Computed values

At the DD-PBE0 on r2SCAN+rVV10 geometries level, rutile-type TiO2 with 1 In on the Ti sublattice and 1 Cl on the O sublattice per 16-formula-unit cell (lowest arrangement found, stress-free, space group Cm) (remark: not checked against measurements; the rutile cell can't hold a distortion that may lower it) shows a calculated Eg of 3.20 eV.
At the r2SCAN+rVV10 level, the reaction O(surface) + Cl2(g) → 2 Cl(surface) + 1/2 O2(g) on initially clean m-WO3(001) after O → 2 Cl exchange at 0.9 O sites per nm² (1.08 nm² cell) (remark: not checked against measurements) shows a mean reaction energy between zero coverage and this coverage of 0.13 eV.
According to r2SCAN on HSE06 geometries, the (Ga_{Al}–F_{O}) defect complex in theta-aluminum(III) oxide (charge 0, spin 1/2, on the Al site with 4 O at a mean 1.77 Å and the O site with 3 Al at a mean 1.83 Å, about Cs symmetry, nucleus: F with 2 Al at 1.85 Å, part of the defect, 2.21 Å from the atom with the most spin) (remark: this charge is never the stable one; in a test radical the isotropic part was over 25% off the all-electron value) has a Fermi contact hyperfine constant for ¹⁹F of 1451 MHz and an anisotropic ¹⁹F hyperfine constant b (A∥ = a + 2b) of 113 MHz.
At the DFT (LDA) level, layered hexagonal AlN co-doped with 16.7 cat% Mg and 16.7 cat% Ti, held flat (clamped to the wurtzite phase's (0001) plane at 0% biaxial strain, one quasi-random Al32Mg8Ti8N48 cell) (remark: not checked against measurements) shows an energy relative to the wurtzite film of 213.8 meV per formula unit.
According to LAK on r2SCAN geometries, a Zn atom (bonded to 4 O at 1.90 to 2.03 Å) (the highest in coupling of 4 such) in amorphous In-Zn oxide (In:Zn = 1:3) (defect-free, quenched sample 5) (remark: such values missed their lab check; a learned potential made the glass) has a QCC C_Q for Zn-67 of 34.5 MHz.
At the DFT (LDA) level, wurtzite ZnO with substitutional Li on 4.17% of cations, charge-compensated by O vacancies on 2.08% of the O sublattice (stress-free, one quasi-random Zn46Li2O47 cell, lowest unconstrained path found for polarization reversal in 48 formula units) (remark: not checked against measurements) shows a polarization switching barrier of 57.5 meV per formula unit.
At the r2SCAN on HSE06 geometries level, the (S_{O}–Be_{Ga}) defect complex in beta-gallium sesquioxide (space group #12) (charge 0, spin 1/2, on the Ga site with 4 O at a mean 1.84 Å and the O site with 3 Ga at a mean 1.91 Å, about Cs symmetry, nucleus: O with 1 Be at 1.61 Å and 2 Ga at 1.84 to 1.93 Å, 2.81 Å from the atom with the most spin, mean of 2 alike) (remark: this charge is never the stable one; in a test radical the isotropic part was over 25% off the all-electron value) shows an isotropic ¹⁷O hyperfine constant A_iso of -12.8 MHz and an anisotropic ¹⁷O hyperfine coupling constant b (A∥ = a + 2b) of -10.1 MHz.
At the rev-vdW-DF2 level, the surface step SiH4* + Br* → SiH3* + HBr* on the Si-terminated NbSi2(10-12) surface carrying 6.5 preadsorbed Br per nm² (1.53 nm² cell) (remark: this method missed its lab check on clean surfaces' barriers; the surface itself rearranges; the barrier may be too high, as the path starts above the reactants' lowest state; the layer rearranges into a higher form than its reference, and a lower one may exist) shows an energy barrier measured from the isolated adsorbed reactants of 2.07 eV and a reverse activation energy relative to the separately adsorbed products of 1.65 eV.
At the DFT-PBEsol level, the band of the O-H stretch of OH bonded to Ga and Mo (one mode per cell) at the reacting site before the step O-MoO2Cl* + H2O → O-MoO2(OH)* + HCl (earlier: MoO2Cl2 binds at O-H and loses Cl as HCl) on a-InGaZnO4 surface at a coverage of 6.9 OH/nm² (1.2 nm² cell) (remark: not checked against measurements; one small patch, and a learned potential made the glass) shows an IR intensity per cell from the dynamic dipole normal to the surface of 18 km/mol.
At the B2GP-PLYP-D3(BJ)//ωB97X-D3(BJ) level, the gas-phase dissociative electron attachment e⁻ + P(NEtMe)2(OH) → P(NEtMe)(OH) + NEtMe⁻ (remark: not checked against measurements) shows a 0 K thermochemical threshold energy of 2.44 eV.
At the TASK level, a Si vacancy with added 2 H near the interface of Si4O5N2 on Si(001) (3.4 Å into the Si from interface 1) (remark: one site in one model; shallow levels aren't counted) shows a most stable defect charge state with the Fermi energy at the top of the silicon valence band of 0.00 e and a thermodynamically stable charge state for EF at the Si CBM of -1 e.
At the DFT-HSE06 level, C on O's site near the interface of amorphous Al2O3 on β-Ga2O3(-201) (0.8 Å into the β-Ga2O3 from interface 1) (remark: one site in one model; the defect moves or rebonds away from this site; includes a wider rearrangement of the stack; this method missed its lab check) shows a (+6/+4) trap energy level above the β-Ga2O3 valence band (ET − EV) of 2.48 eV.
At the PBEsol ΔSCF on r2SCAN+rVV10 geometries level, a Ti atom (in I3Ti; bonded to 3 I, and to 3 N of the surface) of the adsorbed product of the step N-H* + TiI4 → N-TiI3* + HI on NH-terminated TiN(111) (1 ML of NH on the sites of the next N layer) (coverage 1.08 per nm²) (remark: its lab check passed, but had no case like this; an idealized termination; the product may have lower forms; less sure for a transition metal in a compound) shows a Ti 2p3/2 binding energy shift relative to the substrate peak of 0.55 eV.
According to a mean-field microkinetic model on optB88-vdW//rev-vdW-DF2 (worse than guessing on published processes), thermal atomic layer deposition of TiSi2 on the Si-terminated (021) surface of C49-phase TiSi2 (lattice parameters a < c < b) using Ti(C6H6)2 followed by Si3H8 (doses: 10 Pa for 2 s then 100 Pa for 10 s, with 5 s purges) (remark: this model missed its lab check; growth from the precursor alone may be false; the model has no sink for the precursor's carbon, so any that stays limits growth; no growth of TiSi2, with solid SiC favoured; that may be false, as this functional puts deposition too far uphill; the lack of growth may be false, as a ligand can't leave in the model) has a net Si GPC at 100 °C of 0.00 atoms/nm² and a net Ti GPC at 100 °C of 0.00 atoms/nm².
At the DFT-r2SCAN level, an O atom (bonded to 3 Ga; 3.10 Å from the defect) at an O vacancy holding one H (charge +1; as H on metal; the missing O was bonded to 1 In and 2 Ga; nearest metals Ga at 1.7 Å, Ga at 1.8 Å, In at 2.6 Å, Ga at 3.3 Å and In at 3.7 Å) in amorphous In-Ga-O with In:Ga = 1:5 (remark: not checked against measurements; a learned potential made the glass; without the cell's charged background, about 0.2 eV higher per unit of positive charge; with the core hole its sign may differ) shows a ΔEB(O 1s, initial state) with respect to the pristine-film O average of 0.08 eV and a defect-induced initial-state shift in the O 1s binding energy of the same atom of 0.04 eV.
According to r2SCAN+rVV10, a threefold-coordinated Ge atom with one dangling bond and three Ge neighbours, near the interface between Al2O3 and Ge(001) (0.6 Å into the Ge from interface 2, the lower (001) face of Ge against Al2O3, total charge 0, reaction: among the atoms of Ge• + HCl, a step that breaks O-Al, Al-Cl, O-H and Al-Cl and forms Ge-Cl, Ge-H and Al-O) (remark: one path at one site in one model; not checked against measurements) has an energy of the reaction-path starting point relative to the neutral dangling bond and HCl at infinite separation of -1.69 eV and a ΔEFS vs. DB⁰ + HCl(g) of 0.35 eV.